Calculated properties

| Formula | Symmetry | Theory | Remark | ΔE_mix vs. Fm-3m ZrCo2Al and Fm-3m ZrCo2In [meV per atom] |
|---|---|---|---|---|
| Zr3Co6Al2In | Immm | HSE06 | doubtful | 1.072 |